DFT results

We ran r2SCAN meta-GGA on Nowotny–Juza AsCdLi (remark: signs depend on the cell's orientation) and found that its piezoelectric strain coefficient (d14) is 0.2 pC/N.